The etch step (*O)2SiF2 + H2(g) → (*O)SiHF2 + *OH (H2 breaking the Si-O back bond) on (0001)-oriented α-quartz (SiO2) with 9.7 × 10¹⁴ geminal surface hydroxyls per cm² (1.44 nm² surface cell) was studied in rev-vdW-DF2//r2SCAN+rVV10 (remark: r2SCAN+rVV10 missed its lab check on barriers; a higher saddle may lie on the way; a lower path may exist), where its E(TS) − E(adsorbed reactants) equals 2.43 eV, its transition-state energy relative to the separated reactants equals 2.35 eV and its E_a,rev equals 1.36 eV.
The reaction CH3* + H* → CH4(g) (recombinative desorption) at neighbouring atoms of two dimers in one row (Si-CH3 and Si-H) on H-terminated Si(001)-(2×1) except at the reaction site (2.36 nm² surface cell) was studied in ωB97M-V//r2SCAN+rVV10 with a CCSD(T) cluster correction (remark: r2SCAN+rVV10 missed its lab check on barriers; a state with two lone dangling bonds may have a lower, spin-polarized form), where its barrier height equals 3.44 eV.
Within r2SCAN+rVV10, the etch step *RhCl + *Cl → RhCl2(g) (the Rh is an adatom, and takes Cl from the terrace) on Rh(111) with 4.0 Cl/nm² on the terrace (0.99 nm² surface cell) (remark: not checked against measurements; a higher saddle may lie on the way; r2SCAN+rVV10's magnetism here may be an artefact) is found to have an activation energy barrier of 0.05 eV and a reverse activation barrier relative to the adsorbed products of 0.31 eV.
The etch step H2O2(g) → H2O (near the surface, with no covalent bond to it) + O (on the site's own Si and its neighbour Ge), with the surface's Si-Ge (the named bond) parted (the first reaction of H2O2 near the Si-Ge dimer bond of (*Ge)(*GeH)(*Si)SiH) on Si0.5Ge0.5(100)(2×1) with one H per dimer atom (Si site with initial d(Si–H) = 1.49 Å, d(Si–Si) = 2.36 Å, d(Si–Ge) = 2.40, 2.45 Å, 1.22 nm² supercell) was studied in r2SCAN+rVV10 (remark: this method missed its lab check on barriers; another bond may react more easily; one random arrangement of the alloy), where its forward activation barrier starting from the adsorbed reactant equals 0.72 eV, its transition-state energy relative to the separated reactants equals 0.46 eV, its reverse reaction barrier equals 5.24 eV and its effective barrier, defined as the largest rise from any state to a later state equals 0.72 eV.
The etch step (*N)2(*NH)Si(NH2) + HF(g) → (*N)2SiF(NH2)···*NH2 (HF adding across the Si-N back bond (to *NH), with a neighbouring group of the surface as the proton's relay) on beta-Si3N4 (0001) surface bearing 6.0 NH2 and 6.0 NH per nm² (1.50 nm² surface cell) was studied in HSE06-D3(BJ)//r2SCAN+rVV10 (remark: r2SCAN+rVV10 missed its lab check on barriers), where its forward activation barrier starting from the adsorbed reactant equals 1.42 eV, its transition-state energy relative to the separated reactants equals 0.70 eV and its reverse reaction barrier equals 0.29 eV.
Within rev-vdW-DF2//r2SCAN+rVV10, the reaction MoF6 → MoF5* + F* (with one of the surface's OH pulled off it and onto the Mo, so that the unit has no bond to the surface) on amorphous MoO3 with 4.1 × 10¹⁴ OH/cm² (model of Mo native oxide) (1.46 nm² supercell) (remark: r2SCAN+rVV10 missed its lab check on barriers; from a constrained structure, not a true saddle; one patch of a glass that a learned potential made) is found to have an E_TS − E_IS, with the adsorbed state as initial state (IS) of 0.23 eV and a transition-state energy relative to the separated reactants of 0.07 eV.
Within HSE06-D3(BJ)//r2SCAN+rVV10, the reaction [C6H5N]H* + Ru(EtCp)2 → [C6H5N]Ru(EtCp)* + EtCpH (Ru(EtCp)2 = bis(ethylcyclopentadienyl)ruthenium) at a full inhibitor layer of aniline (bound by aniline + OH* → C6H6N* + H2O; 4.5 per nm²), less one molecule per cell, on amorphous Al2O3 with 7.2 OH per 100 Å² of surface (1.11 nm² supercell) (remark: not checked against measurements; a higher saddle may lie on the way; crowded by its periodic images; one patch of a glass that a learned potential made; the slab has a lower form) is found to have an E_TS − E_IS, with the adsorbed state as initial state (IS) of 4.21 eV.
Within HSE06-D3(BJ)//r2SCAN+rVV10, the etch step (*Ge)(*GeH)2GeH + NH3(g) → (*Ge)(*GeH)GeH(NH2) + *GeH2 (NH3 breaking the Ge-Ge chain bond) on Ge(110), with one H on each top Ge atom (1.36 nm² cell) (remark: r2SCAN+rVV10 missed its lab check on barriers) is found to have an E(TS) − E(adsorbed reactants) of 1.96 eV, a transition-state energy relative to the separated reactants of 1.80 eV, an E_a,rev of 0.56 eV and an overall E_a (max. rise from any state to a later state) of 1.96 eV.
The reaction MeSH → SMe* + H* (by S-H scission, on the surface's metal atoms; MeSH = methanethiol) on clean TiN (100) facet (1.16 nm² supercell) was studied in RPBE//r2SCAN+rVV10 (remark: r2SCAN+rVV10 missed its lab check on barriers; a structure isn't fully relaxed), where its E_TS − E_IS, with the adsorbed state as initial state (IS) equals 0.75 eV and its transition-state energy relative to the separated reactants equals 0.71 eV.
The reaction C5H13O3Si* + H2O → C5H14O3Si + OH* at a full inhibitor layer of trimethoxy(propyl)silane (bound by Si(nPr)(OMe)3 + H* → SiC5H13O2* + CH4O; 1.6 per nm²) on amorphous Ta2O5 with 4.7 OH per 100 Å² of surface (1.27 nm² supercell) was studied in HSE06-D3(BJ)//r2SCAN+rVV10 (remark: r2SCAN+rVV10 missed its lab check on layers' densities and losses; one patch of a glass that a learned potential made; the slab has a lower form), where its E_TS − E_IS, with the adsorbed state as initial state (IS) equals 1.19 eV, its transition-state energy relative to the separated reactants equals 0.68 eV, its ΔE_r for forming the adsorbed products from the non-interacting reactants equals 0.02 eV, its reaction energy to the fully separated products, referenced to the separated reactants equals 1.74 eV and its desorption energy of the gaseous by-product equals 1.71 eV.
Within HSE06-D3(BJ)//r2SCAN+rVV10, the reaction Ru(dmbd)(CO)2* + H2 → Ru(dmbd)(CO)(H2)* + CO on a-TiO2 surface terminated by OH (4.1 nm⁻²), with Ru(dmbd)(CO)2 chemisorbed through loss of CO from Ru(dmbd)(CO)3 (1.46 nm² supercell) (remark: not checked against measurements; one patch of a glass that a learned potential made; the ligand could probably leave far faster unaided) is found to have an E_TS − E_IS, with the adsorbed state as initial state (IS) of 1.83 eV and a transition-state energy relative to the separated reactants of 1.54 eV.